Computed values

the gas-phase reaction Ir(iPr-amd)(chd) → Ir(iPr-amd) + chd (chd: 1,3-cyclohexadiene, iPr-amd: N,N'-diisopropylacetamidinato) was studied in a collision-limit estimate on ωB97M-V//PBE0-D3(BJ) (remark: not checked against measurements), where its upper limit of log10 k∞ (k∞ in s⁻¹) at 200 °C equals -24.0, its upper limit of log10 k∞ (k∞ in s⁻¹) at 300 °C equals -16.2 and its upper limit of log10 k∞ (k∞ in s⁻¹) at 400 °C equals -10.8.